GGA-PBEsol run on TiTaRu2 (space group P4/mmm), biaxially strained by +1% in the (001) plane finished: atomic volume = 14.8 Å³ per atom
r²SCAN run on rock salt CsBr, biaxially strained by -1.5% in the (001) plane finished: atomic volume = 47.8 Å³ per atom
GGA-PBEsol run on Co3Pd2Ge2Si3 (space group Cmmm) finished: atomic volume = 13.2 Å³ per atom
GGA-PBE run on ordered AlAs0.5Sb0.5 (space group R3m), biaxially strained by -2% in the (11-20) plane finished: atomic volume = 26.0 Å³ per atom
optB86b-vdW run on SnPbGe2 (space group P-4m2), biaxially strained by -1.5% in the (110) plane finished: atomic volume = 30.8 Å³ per atom
PET-OMAD-S (machine-learned potential) run on TaWC (space group P3m1) finished: atomic volume = 12.9 Å³ per atom
MACE-MPA-0 (machine-learned potential) run on Co2NiSi6 (space group P-3m1), under 6 GPa finished: atomic volume = 12.7 Å³ per atom
GGA-PBEsol run on Cs2ZrI6 (space group Fm-3m) finished: atomic volume = 42.5 Å³ per atom